First-principles data

## amorphous Sn–Zn–Ga–O (24.1 at.% Sn, 9.3 at.% Zn, 3.7 at.% Ga and 63 at.% O)
r2SCAN+rVV10 results
remark: a learned potential made the glass
density: 6.322 g/cm3
Young's modulus: 126 GPa
cation coordination number (mean): 5.41
average bond length: 2.043 Å
energy of formation from the elements: -1.74 eV per atom

## amorphous GaGeSiTe (atomic ratio Ga:Ge:Si:Te = 30:7:13:50)
r2SCAN+rVV10 results
remark: a learned potential made the glass
density: 5.025 g/cm3
Young's modulus: 33.0 GPa
average number of nearest neighbors per atom: 3.25
average bond length: 2.607 Å
energy of formation from the elements: -0.136 eV per atom

## amorphous Si–Al–Ti–O–N (30 at.% Si, 5.6 at.% Al, 1.9 at.% Ti, 43.1 at.% O and 19.4 at.% N)
a learned potential results
density: 2.636 g/cm3
number density n: 77.62 atoms/nm³
mean coordination number (CN) of cations: 4.054

## amorphous Si–Al–O–N (33.8 at.% Si, 7.9 at.% Al, 15.7 at.% O and 42.5 at.% N)
r2SCAN+rVV10 results
remark: a learned potential made the glass
density: 2.974 g/cm3
Young's modulus: 210 GPa
cation coordination number (mean): 4.04
average bond length: 1.751 Å
energy of formation from the elements: -1.56 eV per atom